DFT results

According to DFT (PBEsol), the (110) surface of zircon-type CrPrO4 (7.7 Å thick film) has a magnetic moment of 0.50 Bohr magnetons per atom.

According to DFT (PBEsol), the (100) surface of KNaSmNbO5 (space group P4/nmm) (11.3 Å film) has a magnetic moment of 0.56 Bohr magnetons per atom.

According to SevenNet-0+D3(BJ) (machine-learned potential), C incorporated on the As sublattice (site 1 of 2) in monoclinic RuAsSe (space group P21, no. 4) (1 of 12 replaced) has a substitution energy E_sub of 2.59 eV.

At the vdW-DF-C09 level, rhombohedral AlZn3Sc4 (space group R-3m, no. 166) shows an electronic density of states near the Fermi level (within about 0.4 eV) of 0.752 states/eV per atom.

According to BEEF-vdW, Si incorporated on the C sublattice in orthorhombic Mo2C (space group Pbcn, no. 60) (with 12.5% silicon) has an electronic density of states near the Fermi level (within about 0.4 eV) of 0.635 states/eV per atom.

According to r2SCAN meta-GGA, Ni incorporated on the Ir sublattice in tetragonal IrLaCaSr2 (space group P4/mmm, no. 123) (1 of 6 replaced) has a substitution energy E_sub of 1.13 eV.

At the MS2 level, rhombohedral US2Cl2 (space group R-3m, no. 166) shows an effective mass of electrons of 5.10 mₑ.

According to DFT (PBEsol), tetragonal Sn4In4RuMn3 (space group P4, no. 75) has an electronic density of states near the Fermi level (within about 0.4 eV) of 0.585 states/eV per atom, a spin polarisation of the electronic states near the Fermi level of -18.91 %, a highest spin moment of any atom of 2.855 Bohr magnetons and an energy relative to the composition-weighted average of RuInSn and MnInSn in their P4/mbm forms of -18.56 meV/atom.

According to HSE06 hybrid DFT, monoclinic In10N2As5PSb2 (space group Pm, no. 6) (remark: doubtful: it includes the strain energy of another functional's geometry) has an energy relative to the composition-weighted average of In5NAs3Sb and In5NP3Sb in their R3m forms of 1.579 meV/atom.

According to r2SCAN+D4+SOC, monoclinic GaIn2P3 (space group C2/m, no. 12) has an electronic density of states near the Fermi level (within about 0.4 eV) of 0.462 states/eV per atom.

According to DFT (PBEsol), a neutral Ga-on-Hf antisite defect in hexagonal Ga3Zr7Hf3Sb3 (space group P-62m, no. 189) (32 atoms per supercell) has an electronic density of states near the Fermi level (within about 0.4 eV) of 0.648 states/eV per atom.

According to DFT (PBEsol), Sr2Mn3As2O2 (space group I4/mmm) has a theoretical energy band gap of 0.00 eV.

According to HSE06 hybrid DFT, rhombohedral MnBaF6 (space group R-3m, no. 166) (remark: doubtful) has a hole effective mass mh* harmonically averaged over directions of 3.047 mₑ.

According to rVV10, Br incorporated on the Se sublattice (site 1 of 3) in triclinic W2Nb2S5Se3 (space group P1, no. 1) (1 of 6 replaced) has a substitution energy E_sub of 0.47 eV.

At the DFT (PBEsol) level, the (0001) surface of α-Ga2O3 (6.7 Å thick film) shows a valence band maximum below the vacuum level of 7.21 eV.

According to DFT (PBEsol), trigonal GaIn3Zn4Ag4 (space group P3m1, no. 156) has a formation energy from the elements of 0.04 eV/atom.